First-principles data

## SrMg2N2 (P-3m1), -2.4% biaxial strain in the (0001) plane
GW (G₀W₀@PBE) results
calculated lowest direct band-gap energy E$_{dir}$: 2.664 eV